Crystal	Symmetry	Case	Theory	Remark	Result
Cd5OS4	I-4m2, tetragonal	oxygen monovacancy	r2SCAN with HSE06 band edges	further charges may be stable	transition level ε(2+/0) measured down from the CBM 0.26 eV
ThNF	R-3m, rhombohedral	sulfur at the fluorine position	r2SCAN with HSE06 band edges	-	transition level ε(0/−) measured down from the CBM 3.24 eV
2H-MoS2	P63/mmc	interstitial Fe	DFT-HSE06	this method failed its lab check on such levels	donor ionization energy (+/0) 0.10 eV
VLaO4	P2_1/c, monoclinic	native vanadium interstitial	r2SCAN with HSE06 band edges	-	transition level ε(0/−) measured down from the CBM 0.73 eV
Sr5V3O12F	P63/m	Gd on Sr's site, site 6h at 0.01 0.25 0.25	r2SCAN with HSE06 band edges	further charges may be stable; 4f levels left out	donor ionization energy (+/0) 0.98 eV
HfW2O8	P213	Nb on Hf's site	r2SCAN with HSE06 band edges	further charges may be stable	donor ionization energy (+/0) 1.56 eV; transition level ε(0/−) measured down from the CBM 0.82 eV; transition level ε(−/2−) measured down from the CBM 0.18 eV
Hf2Na5F13	C2/m, monoclinic	tantalum at the hafnium position	r2SCAN with HSE06 band edges	-	transition level ε(0/−) measured down from the CBM 1.01 eV
NbLi3O4	P2/c, monoclinic	manganese at the lithium position, Wyckoff 2f, x = 0.5, y = 0.87, z = 0.25	r2SCAN with HSE06 band edges	further charges may be stable	donor ionization energy (+/0) 0.20 eV
WBaO4-II	-	fluorine at the oxygen position, 4e site (0.14, 0.75, 0.71)	r2SCAN with HSE06 band edges	further charges may be stable	donor ionization energy (+/0) 1.19 eV
MoWS4	Amm2, orthorhombic	nickel at the tungsten position	DFT-HSE06	-	transition level ε(−/2−) measured down from the CBM 0.48 eV
Zr3Sr2O8	C2/m, monoclinic	niobium at the zirconium position, 4h position, fractional coordinates 0, 0.26, 0.5	r2SCAN with HSE06 band edges	further charges may be stable	donor ionization energy (+/0) 1.14 eV; transition level ε(0/−) measured down from the CBM 0.63 eV
WCu2O4	P-1, triclinic	iron at the copper position, 2i site at (0.22, 0.7, 0.4)	r2SCAN with HSE06 band edges	-	transition level ε(0/−) measured down from the CBM 0.06 eV
PbB4O7	Pmn21	Ge on B's site, site 4b at 0.12 0.67 0.49	r2SCAN with HSE06 band edges	further charges may be stable	transition level ε(−/3−) measured down from the CBM 0.07 eV
Pb4Zr3TiO12	Pm	O vacancy, site 1b at 0.11 0.5 0.43	DD-RSH-CAM	further charges may be stable; The perfect crystal gains by a distortion that a defect or a carrier set off in another calculation, so it is probably unstable at 0 K, and these numbers are for the undistorted form	transition level ε(2+/+) measured down from the CBM 1.05 eV; donor ionization energy (+/0) 0.91 eV
CdMgO2	R3m, rhombohedral	native cadmium interstitial	r2SCAN with HSE06 band edges	further charges may be stable	transition level ε(2+/+) measured down from the CBM 0.24 eV; transition level ε(+/0) measured from the VBM 2.12 eV; donor ionization energy (+/0) 0.06 eV
gamma-Ge3N4	-	native germanium interstitial	r2SCAN with HSE06 band edges	further charges may be stable	transition level ε(2+/0) measured down from the CBM 0.63 eV
TiZr3O8	I-42m, tetragonal	interstitial hydrogen atom	DD-RSH-CAM	-	donor ionization energy (+/0) 1.62 eV; transition level ε(0/−) measured down from the CBM 1.11 eV
Ca2Sb2O7	Imma	W on Sb's site, site 4b at 0 0 0.5	DD-RSH-CAM	further charges may be stable	donor ionization energy (+/0) 1.25 eV
Cd3MgO4	P-43m, cubic	oxygen monovacancy	r2SCAN with HSE06 band edges	further charges may be stable	transition level ε(2+/0) measured down from the CBM 0.46 eV
Ba2HfTiO6	P4mm	Nb on Ti's site	r2SCAN with HSE06 band edges	further charges may be stable	donor ionization energy (+/0) 0.45 eV
TiSrO3	Imma, orthorhombic	titanium-on-strontium antisite defect	DD-RSH-CAM	further charges may be stable; By its imaginary polar vibration the perfect crystal would distort at 0 K, and these numbers are for the undistorted form	transition level ε(2+/+) measured down from the CBM 1.56 eV
anti-CdCl2-type Cs2O	R-3m, rhombohedral	barium at the cesium position	r2SCAN+rVV10 with HSE06 band edges	further charges may be stable	donor ionization energy (+/0) 0.18 eV
pre-perovskite TiPbO3	-	titanium-on-lead antisite defect	DD-RSH-CAM	further charges may be stable	transition level ε(2+/+) measured down from the CBM 1.52 eV
Ti4Ag2O9	C2/m, monoclinic	niobium at the titanium position, 4i site at (0.39, 0, 0.14)	r2SCAN with HSE06 band edges	further charges may be stable	donor ionization energy (+/0) 0.42 eV
Ruddlesden-Popper SnBa2O4	I4/mmm, tetragonal	native tin interstitial	r2SCAN with HSE06 band edges	-	transition level ε(−/2−) measured down from the CBM 0.39 eV
AuBaSF	Cmme, orthorhombic	gold-on-barium antisite defect	r2SCAN with HSE06 band edges	further charges may be stable	transition level ε(2−/3−) measured down from the CBM 0.15 eV